Computed values

Ta (space group Im-3m), Li on Ta's site by r2SCAN meta-GGA (remark: the same calculation in PBEsol missed its lab check) → principal value of the isotropic elastic dipole tensor, P (positive = expansive) -3.9 eV